Calculated properties

BiTh2O2 [I4/mmm, #139]; DFT-HSE06; calculated energy band gap 0.1 eV
BCl3 [P63/m, #176]; DFT-HSE06; calculated energy band gap 5.9 eV
CeCoP [P63/mmc, #194]; DFT-r2SCAN; calculated energy band gap 0.0 eV
Ar4CsKTe [R3m, #160]; DFT-HSE06; calculated energy band gap 2.3 eV